| crystal | system | theory | remark | absolute IR intensity A per cell (E-field perpendicular to the surface) [km/mol] |
|---|---|---|---|---|
| amorphous SiO₂ with 4.1 OH/nm² | band of the bend of OH bonded to Si (the highest in wavenumber of 3 such; one mode per cell), A_cell = 1.5 nm² | rev-vdW-DF2 | not checked against measurements; one small patch, and a learned potential made the glass | 24 |
| otherwise hydrogen-covered silicon (110) face | band of the wag of AsH2 bonded to Ge (mixed with the bend of GeH bonded to Ge and two Si; rock of AsH2 bonded to Ge; one mode per cell) at the reacting site after the step AsH3(g) → AsH2* + H* (at two bonded surface atoms (bare Ge and bare Ge)), A_cell = 1.3 nm² | rev-vdW-DF2 | not checked against measurements; the product may have lower forms | 0.5 |